Computed values

## Ru(cyclo[CCHCHCHCH])Cp adsorbed on Al-terminated RuAl(100)
rev-vdW-DF2 results
d(Ru_ads–Al_surf), shortest: 2.60 angstrom
shortest bond from adsorbate Ru to surface Ru: 3.11 angstrom
d(C_ads–Al_surf), shortest: 2.04 angstrom
longest ruthenium-carbon bond length in the adsorbate: 2.25 angstrom
longest carbon-carbon bond length in the adsorbate: 1.45 angstrom